Calculated properties

According to PBEsol, monoclinic Ba3In2Sn3 (space group P21/m, #11) has a density of states within about 0.4 eV of the Fermi level of 0.440 states/eV per atom.
According to PBEsol, Cr_Al in CsCl-type FeAl (1 in 16) (remark: doubtful) has a net spin moment of the cell of 8.82 μB.
According to MACE-MPA-0 (machine-learned potential), Si substituting for Sb (next to 3 Al and 1 Ga) in Ga3Al5As6Sb2 (space group Cm) (1 in 6) has a substitution energy of 0.5 eV.
At the r2SCAN level, Sb_Se (next to 2 Cd and 2 Mg) in triclinic MgCd2SeTe2 (space group P1, #1) (1 in 6) shows a substitution energy of 2.5 eV.
At the r2SCAN+SOC level, tetragonal SrScAs(101) surface (space group P4/nmm, #129) (11.6 Å film) shows a computed band gap of 0.0 eV.
According to r2SCAN+D3(BJ)-ATM, orthorhombic NbVMo3 (space group Cmcm, #63) has an energy of formation of -0.1 eV per atom.
At the r2SCAN+rVV10 level, neutral Va_Se (4-fold site) in triclinic CrRh2Se4 (space group P-1, #2) (28-atom cell) shows a density of states within about 0.4 eV of the Fermi level of 0.379 states/eV per atom, a spin polarisation near the Fermi level of -6.17 %, a net spin moment of the cell of 0.469 μB and a largest spin moment on one atom of 3.446 μB.
At the HSE06 level, neutral Va_In (10-fold site) in tetragonal In10Sn4Bi (space group I4/m, #87) (30-atom cell) (remark: doubtful) shows a density of states within about 0.4 eV of the Fermi level of 0.331 states/eV per atom.
According to PBEsol, the (11-20) surface of In3Al2P4Sb (space group R3m) (6.2 Å film) has an electron affinity of 4.8 eV.
At the PET-OMAD-S (machine-learned potential) level, InAl4P3Sb2 (space group R3m) shows a shear modulus (Hill average) of 28.73 GPa, a Young's modulus (Hill average) of 74.93 GPa, an elastic constant C11 of 105.1 GPa, an elastic constant C12 of 44.41 GPa, an elastic constant C13 of 38.28 GPa and an elastic constant C33 of 121.8 GPa.
According to HSE06, tetragonal Zr2PtNi2(100) surface (space group P4/mbm, #127) (3.4 Å film) (remark: doubtful: it includes the strain energy of another functional's geometry) has a surface energy of 2.2 J/m².
At the HSE06 level, monoclinic NbMo5CN5 (space group Pm, #6) shows a density of states within about 0.4 eV of the Fermi level of 0.347 states/eV per atom.